Calculated properties

formula & symmetry & method & result \\
\hline
C12H30N4O4 & P-1 & r2SCAN+rVV10 shifted to the HSE06 gap & refractive index at long wavelengths 1.58; electronic permittivity 2.50; refractive index at 589 nm 1.60; birefringence at long wavelengths 0.078; birefringence at 589 nm 0.083; Abbe number 63 \\
LaCu7O12 & Im-3 & r2SCAN shifted to the HSE06 gap & refractive index at long wavelengths 3.78; electronic permittivity 14.3; refractive index at 589 nm 6.44; onset of direct absorption at 1 per μm 1.94 eV; computed onset above band gap 0.17 eV; onset of direct absorption at 10 per μm 1.95 eV \\
KAc(SO₄)₂ & P1̄ & r2SCAN shifted to the HSE06 gap & refractive index at long wavelengths 1.66; electronic permittivity 2.74; refractive index at 589 nm 1.67; birefringence at long wavelengths 0.025; birefringence at 589 nm 0.027; Abbe number 80 \\
Na₂Ti(PO₄)₂ & P3̄ & r2SCAN shifted to the HSE06 gap & refractive index at long wavelengths 1.71; electronic permittivity 2.92; refractive index at 589 nm 1.75; birefringence at long wavelengths 0.004; birefringence at 589 nm 0.004; Abbe number 25 \\
CaGdCuTe₃ & Cmcm & r2SCAN+rVV10 shifted to the HSE06 gap & refractive index at long wavelengths 2.96; electronic permittivity 8.79; refractive index at 589 nm 3.53; birefringence at long wavelengths 0.048; birefringence at 589 nm 0.164; onset of direct absorption at 1 per μm 1.52 eV \\
K2Ce(PO4)2 & I41/amd & r2SCAN shifted to the HSE06 gap & refractive index at long wavelengths 1.73; electronic permittivity 2.99; refractive index at 589 nm 1.81; birefringence at long wavelengths 0.015; birefringence at 589 nm 0.016; Abbe number 9.6 \\
Sr₄PbCl₁₀ & I4/m & r2SCAN shifted to the HSE06 gap + spin-orbit coupling & refractive index at long wavelengths 1.80; electronic permittivity 3.23; refractive index at 589 nm 1.83; birefringence at long wavelengths 0.001; birefringence at 589 nm 0.001; Abbe number 31 \\
copper(I) sulfate & C2/c & r2SCAN shifted to the HSE06 gap & refractive index at long wavelengths 1.79; electronic permittivity 3.22; refractive index at 589 nm 1.83; birefringence at long wavelengths 0.054; birefringence at 589 nm 0.069; Abbe number 28 \\
Sr2PdZrO6 & P21/c & r2SCAN shifted to the HSE06 gap & refractive index at long wavelengths 2.29; electronic permittivity 5.24; refractive index at 589 nm 2.41; birefringence at long wavelengths 0.009; birefringence at 589 nm 0.009; Abbe number 13 \\
tin(IV) sulfite & P2₁/c & r2SCAN shifted to the HSE06 gap & refractive index at long wavelengths 1.75; electronic permittivity 3.05; refractive index at 589 nm 1.77; birefringence at long wavelengths 0.102; birefringence at 589 nm 0.106; Abbe number 39 \\
CsAuTe & Pmma & r2SCAN+rVV10 shifted to the HSE06 gap & refractive index at long wavelengths 2.45; electronic permittivity 5.99; refractive index at 589 nm 2.80; birefringence at long wavelengths 0.584; birefringence at 589 nm 1.066; onset of direct absorption at 1 per μm 2.29 eV \\
LiCaMgSiN₃ & C2/m & r2SCAN shifted to the HSE06 gap & refractive index at long wavelengths 2.04; electronic permittivity 4.18; refractive index at 589 nm 2.09; birefringence at long wavelengths 0.040; birefringence at 589 nm 0.051; Abbe number 29 \\